Calculated properties

Crystal; Space group; System; Functional; Remark; Result
bulk diffusion of Si in Rh; -; -; r2SCAN; this method missed its lab check; activation energy for diffusion (including any defect formation energy) 2.86 eV
(CH3)2NNH2* → N(CH3)2* + NH2* on CH2CHCH2/Mo(110) (CH2CHCH2 precoverage = 2.7 nm⁻²); -; slab cell with a surface area of 1.12 nm²; harmonic transition-state theory on RPBE//rev-vdW-DF2; "the layer rearranges into a higher form than its reference, and a lower one may exist; any barrier to entering the layer is left out; may be too fast, as any rise to the separated fragments isn't counted"; log10 of the unblocked reaction probability per gas-surface encounter at 300 °C (no blocking by the layer) -10.6
AlCl3* → AlCl2* + Cl* over Al/Ni-terminated NiAl(110) carrying 2.4 dmap/nm²; -; 1.64 nm² cell, dmap: 1-dimethylamino-2-propoxide; harmonic transition-state theory on r2SCAN+rVV10//rev-vdW-DF2; "the same calculation in rev-vdW-DF2 missed its lab check on clean surfaces' barriers; the layer has a lower arrangement that the search missed; the saddle has no imaginary mode on a rigid slab; the layer rearranges into a higher form than its reference, and a lower one may exist; may be too fast, as any rise to the separated fragments isn't counted"; "log10 of the forward rate constant in s⁻¹ at 200 °C 11.9; log10 of the forward rate constant in s⁻¹ at 300 °C 12.0; log10 of the forward rate constant in s⁻¹ at 400 °C 12.1"
YAl3N4; Cm; Rh on Y's site, an ordered alloy; DD-RSH-CAM; "less sure for a partly filled d or f shell; a charge may not be stable; the carriers may be the host's own"; "E(+4/+2) - E_VBM 0.10 eV; E_CBM - E(+4/+2) 4.15 eV"
clean Ir(111); -; ordered monolayer of the phosphonic acid C7H9O3P (R-PO(OH)2 → RPO3H* + ½ H2, R = benzyl), molecular coverage 5.24 nm⁻², 2 per periodic cell; BEEF-vdW on rev-vdW-DF2 geometries; "not checked against measurements; a thicker slab probably binds a little more strongly"; reaction energy per molecule relative to the uncoated surface and gas-phase molecules (negative = favorable) -0.44 eV
α-Al2O3; -; complex formed by a substitutional hafnium impurity at the aluminum site and a substitutional hafnium impurity at the aluminum site (Hf_Al–Hf_Al), lowest formation energy configuration for each q; DD-r2SCAN; "the spin is unsure; the supercell may bias an open shell's anisotropy; not checked against measurements"; "dE_f/dε for biaxial strain in the (001) plane, tension positive, q = 0 -573 meV/%; strain derivative of the defect formation energy for uniaxial stress along [100] (tensile strain positive), charge state 0, minimum over defect orientations -247 meV/%; strain sensitivity of the defect formation energy under [100] uniaxial tensile stress, signed maximum over orientations (q = 0) -175 meV/%"
(101)-oriented α-cristobalite SiO2 with a single-silanol surface concentration of 4.9 × 10¹⁴ cm⁻²; -; "C atom (in C2H3Cl2HfO2; bonded to 3 H and C) of the adsorbed product of the step O-HfCl3* + AcOH → O-HfCl2(OAc)* + HCl (earlier: HfCl4 binds at O-H and loses Cl as HCl), at a coverage of 0.61/nm²"; PBEsol ΔSCF on r2SCAN+rVV10 geometries; "its lab check passed, but had no case like this; the product may have lower forms"; EB(C 1s) (adsorbate-free surface E_vac = 0, calibrated to one experimental line) 291.25 eV
aqueous cleavage of the Si-H bond of Si(OSiH3)(SiH3)2-H (a cluster model of silicon's native oxide) by acid hydrolysis with H3O⁺; -; direct reaction in 1 M etchant without forming an adduct, 3 extra explicit solvent waters; ωB97M-V/SMD//B3LYP-D4; "this method missed its lab check; probably too high, as the hydronium must stay beside the bond"; "G(reactant complex) − G(separated reactants) at 25 °C 42.8 kJ/mol; Gibbs free energy of the product complex relative to the separated reactants at 25 °C -23.7 kJ/mol"
HfC; Fm-3m; Co on C's site, rich limits set by the pure elements or spontaneous vacancies, ignoring other compounds; RPBE on r2SCAN geometries; not checked against measurements; "Co impurity formation energy in the Hf-rich limit, referenced to bulk Co 3.57 eV; Co impurity formation energy in the C-rich limit, referenced to bulk Co 4.69 eV"
a-GaZnO (Ga:Zn = 2:1); -; "Ga atom (bonded to 4 O; 3.58 Å from the defect) at an O vacancy with one H 3.0 Å away (charge -1; as H on metal; the missing O was bonded to 2 Ga and 2 Zn; the metals nearest to the vacant site are Ga at 1.1 Å, Ga at 1.7 Å, Zn at 2.5 Å, Ga at 3.2 Å and Zn at 3.4 Å)"; r2SCAN; "such values missed their lab check; a learned potential made the glass; metals trap two of the electrons; includes a lasting rearrangement of the glass"; "⁷¹Ga quadrupole coupling constant (C_Q) 22.6 MHz; asymmetry parameter η of the electric field gradient tensor 0.14"
a-InZnO (In:Zn = 1:2); -; "O atom (bonded to 1 In and 3 Zn; 2.65 Å from the defect) at an O vacancy (charge +2; the missing O was bonded to 1 In and 3 Zn; nearest metals Zn at 2.0 Å, Zn at 2.1 Å, Zn at 2.5 Å, In at 2.8 Å and In at 2.9 Å)"; HSE06 on r2SCAN geometries; "such values missed their lab check; a learned potential made the glass; includes a lasting rearrangement of the glass"; ¹⁷O quadrupolar coupling constant C_Q 4.21 MHz
(2×1)-reconstructed Si(100) surface with one Si–OH and one Si–H per dimer, all Si–OH on the same side of the row; -; Ti atom (bonded to 4 Br, and to O of the surface) of intact adsorbed TiBr4, at a coverage of 0.85/nm²; r2SCAN on r2SCAN+rVV10 geometries; the surface is metastable, as it has a lower form; Bader charge on Ti in the ground state 1.90 e